Q: What does DD-PBE0 on HSE06 geometries give for Li on the Mg site adjacent to the H interstitial in magnesium monoxide (MgO) (charge -1, spin 1/2, about C3v symmetry, nucleus: Mg with 6 O at 1.98 to 2.12 Å, 3.62 Å from the atom with the most spin, mean of 3 alike) (remark: this charge is never the stable one; the isotropic part lacks core polarization)?
A: The ²⁵Mg Fermi contact term a_iso is -2.40 MHz and the ²⁵Mg axial hyperfine parameter b (A∥ = a + 2b) is -0.31 MHz.